First-principles data

monoclinic SrCuAlS<sub>3</sub> [P2<sub>1</sub>/m] by r2SCAN + SOC -> valence-band spin-splitting energy 0.00 meV, valence-band spin-splitting constant 0.00 eV Å, conduction band spin-splitting energy 0.00 meV, conduction band spin splitting parameter α<sub>c</sub> 0.00 eV Å